| formula | space group | system | functional | remark | result |
|---|---|---|---|---|---|
| Ba$_{2}$CdO$_{3}$ | I4/mmm, tetragonal | using the Sr$_{2}$CdO$_{3}$ cell parameters | DFT-HSE06 | - | CBM effective mass 0.58 m₀ |
| Al$_{7}$CoNb$_{2}$Ti$_{2}$ | Imm2, orthorhombic | - | vdW-DF | - | total magnetic moment per atom 0.07 Bohr magnetons per atom |
| Zr4WC4 | I4/m | - | LDA (VWN) | - | computed VBM–CBM gap 0.00 eV |
| YZnIn | C2/m | - | AM05 | doubtful: it includes the strain energy of another functional's geometry | E$_{f}$ -0.48 eV per atom |